DFT results

With derived from G0W0@HSE06, we obtain for MgCN₂ [R3̄m] a band gap increase from HSE06 to G0W0 of 1.88 eV.
Calculations on ZnCN₂ [I4̄2d] with derived from G0W0@HSE06 yield a band gap increase from HSE06 to G0W0 of 1.13 eV.
Calculations on brownmillerite Sr₂In₂O₅ with derived from G0W0@HSE06 yield a band gap increase from HSE06 to G0W0 of 0.92 eV.
With derived from G0W0@HSE06, we obtain for MgHgZn₂Se₄ [I4̄2m] a band gap increase from HSE06 to G0W0 of 0.50 eV.
Calculations on rock-salt MgS [Fm-3m] with derived from G0W0@HSE06 yield a band gap increase from HSE06 to G0W0 of 1.14 eV.
Calculations on gamma-In₂Se₃ [P6₁] with derived from G0W0@HSE06 yield a band gap increase from HSE06 to G0W0 of 0.47 eV.
With derived from G0W0@HSE06, we obtain for CaIn₂P₂ [P6₃/mmc] a band gap increase from HSE06 to G0W0 of 0.24 eV.
With derived from G0W0@HSE06, we obtain for Th₂N₂Te [I4/mmm] a band gap increase from HSE06 to G0W0 of 0.23 eV.